* InGaZnO<sub>4</sub> (amorphous, low density, 4.75 g/cm³), O atom (of a hydroxyl; neighbours Zn at 1.99 Å (which has 4 O), In at 2.12 Å (4 O), In at 2.54 Å (5 O); H at 0.968 Å; 0.97 Å from the defect) at an O vacancy holding two H (charge +2; as one H on metal and a hydroxyl; the missing O was bonded to 1 In and 3 Zn; nearest metals Zn at 1.9 Å, In at 1.9 Å, Zn at 2.0 Å, Zn at 3.1 Å and Zn at 3.2 Å): r2SCAN ΔSCF (remark: a learned potential made the glass; without the cell's charged background, about 0.2 eV higher per unit of positive charge) O 1s core-level binding energy shift relative to the O average in the defect-free film 2.22 eV